Within DFT-r2SCAN, Al/Ta co-doped tetragonal HfO2 (P42/nmc) with 6.25% Al and 6.25% Ta on the cation sites (zero pressure, one Hf28Al2Ta2O64 SQS) (remark: the same calculation in r2SCAN+rVV10 missed its lab check; the tetragonal cell is distorted, and is tetragonal only on average) is found to have an average low-frequency dielectric constant at constant strain of 22.9, a lowest eigenvalue of the clamped static dielectric tensor of 16.2, an ε2^S (static, ε1^S ≤ ε2^S ≤ ε3^S, principal values) of 25.0 and an ε_max^S (static, largest principal value) of 27.6. Within r2SCAN+rVV10 with PBEsol's Born charges and ε∞, perovskite (BaTiO3)_8 containing 6 substitutional Ca at Ba positions (one SQS supercell relaxed to zero stress, P42mc symmetry, apc ≤ bpc ≤ cpc, monodomain, fixed-strain response at T = 0 K) (remark: this method missed its lab check; the perovskite cell's tilts and polarity may come from its cation order; the cell is polar, so this may be a frozen ferroelectric's response) is found to have a mean static relative permittivity of 154, a total (electronic + ionic) dielectric constant along a of 212, a static permittivity εb of 212 and a static permittivity parallel to the c axis of 37.3. tetragonal (P42/nmc) HfO2 with Sc on 3.12% of the cation sites and Nb on 3.12% of the cation sites (stress-free, one quasi-random Hf30ScNbO64 cell) was studied in DFT-r2SCAN (remark: the same calculation in r2SCAN+rVV10 missed its lab check; the tetragonal cell is distorted, and is tetragonal only on average; functionals disagree widely), where its average low-frequency dielectric constant at constant strain equals 31.4, its lowest eigenvalue of the clamped static dielectric tensor equals 17.3, its ε2^S (static, ε1^S ≤ ε2^S ≤ ε3^S, principal values) equals 29.4 and its ε_max^S (static, largest principal value) equals 47.6. the monoclinic (P21/c) phase of HfO2 doped with Ce at 12.5% of cation sites in a planar arrangement filling adjacent cation layers in sequence, perpendicular to the polar phase's c axis (fully relaxed Hf28Ce4O64 supercell) was studied in DFT-PBEsol, where its average low-frequency dielectric constant at constant strain equals 20.1, its lowest eigenvalue of the clamped static dielectric tensor equals 17.0, its ε2^S (static, ε1^S ≤ ε2^S ≤ ε3^S, principal values) equals 20.7 and its ε_max^S (static, largest principal value) equals 22.7.